{"formula": "Rb₂As₂Cl₃F₅", "sg": "P1", "xc": "PET-MAD-S 1.6 (machine-learned potential)", "Hill shear modulus [GPa]": 3.07, "polycrystalline Young's modulus (Hill) [GPa]": 8.42, "maximum zone-centre phonon frequency ω_max of the modelled cell [1/cm]": 665.4, "νH": 0.371, "polycrystalline longitudinal sound velocity [km s⁻¹]": 2.308, "shear sound speed (polycrystalline) [km s⁻¹]": 1.045}
{"formula": "LaYO2Te", "sg": "I4mm", "xc": "r²SCAN", "average volume per atom [Å³/atom]": 20.8}
{"formula": "MgHgSe₂", "sg": "I4̄2d", "case": "+2% [001] uniaxial strain, lateral dimensions fixed", "xc": "DD-r²SCANH", "calculated smallest valence-to-conduction band gap at the same k-point [eV]": 1.944}
{"formula": "LaZnGa₂", "sg": "P4/mmm", "xc": "GGA-PBEsol", "θD from elastic constants [K]": 289.5}
{"formula": "Fe2Pt3", "sg": "I4/mmm", "xc": "r²SCAN", "heat of formation [eV atom⁻¹]": -0.32}
{"formula": "RbSnInBr4Cl2", "sg": "C2", "xc": "HISS", "reciprocal of the direction-averaged inverse hole effective mass [m0]": 4.364, "maximum zone-centre phonon frequency ω_max of the modelled cell [1/cm]": 236.5}
{"formula": "InAlGa₂TeSe₃", "sg": "Cm", "xc": "rVV10", "Hill shear modulus [GPa]": 14.86, "polycrystalline Young's modulus (Hill) [GPa]": 37.65, "maximum zone-centre phonon frequency ω_max of the modelled cell [1/cm]": 350.9, "excess enthalpy over a mechanical mixture of Cm InGa₃TeSe₃ and Cm InAl₃TeSe₃ [meV atom⁻¹]": -4.049, "νH": 0.266}
{"formula": "LiK2Rb2F5", "sg": "C2/m", "xc": "DSH", "calculated smallest valence-to-conduction band gap at the same k-point [eV]": 11.87}